Calculated properties

When Bi<sub>22</sub>GeIn<sub>24</sub>Te [P-4m2] is calculated with r2SCAN+rVV10, the magnetic moment is 0.0 μB per atom.